Ni2GaGe3 (Pn-3m) was studied in DFT (r2SCAN), where its V/N equals 15.0 Å^3/atom. Within DFT (r2SCAN), the (201̄) face of monoclinic ordered Hg₀.₅Cd₁.₅Ta₂O₇ (C2/m, monoclinic) is found to have an E_surf of 1.15 J/m^2. Ag7Au11In2 (P-3m1) was studied in DFT (r2SCAN), where its V/N equals 17.8 Å^3/atom. Within DFT (r2SCAN), interstitial H in Li3Ca9Nd3Mg34Zn9 (R3m) (remark: 4f moments left out) is found to have a single-atom hydrogen binding energy in the host of 1.07 eV, a change in cell volume induced by one extra hydrogen atom of -0.8 Å^3 and a change in total cell magnetisation on addition of one hydrogen atom of -1.23 Bohr magnetons.